Calculated properties

Task: estimate the r2SCAN+rVV10 result for a Hf atom (in Cl2Hf; bonded to 2 Cl, and to 3 O of the surface) of the adsorbed product of the step HfCl3* → HfCl2* + Cl* (earlier: HfCl4 dissociates at its bond to Cl) on pristine (-111) facet of m-HfO2 (coverage 0.76 × 10¹⁴ cm⁻²) (remark: the product may have lower forms).
Answer: shortest Hf-Cl bond distance 2.33 Å, max. Hf-Cl bond distance 2.53 Å, shortest Hf–O bond length to the surface 1.91 Å, longest Hf–O bond length to the surface 2.16 Å and height along the surface normal, measured from the adsorbate-free slab's topmost heavy atom 1.1 Å